First-principles data

DFT-r2SCAN run on AlSb (aluminum antimonide), interstitial Fe atom, charge state +1, 3 unpaired electrons finished: Fe–Al distance to the 3 nearest Al neighbors = 2.71 Å, Fe–Al bond-stretching force constant (3 nearest Al neighbours) = 1.3 eV/Å², 4th shortest Fe–Al interatomic distance = 2.77 Å, k_stretch(Fe–Al) for the 4th nearest Al = 1.4 eV/Å², Fe–Sb distance to the 3 nearest Sb neighbors = 3.03 Å, Fe–Sb bond-stretching force constant (3 nearest Sb neighbours) = 0.5 eV/Å²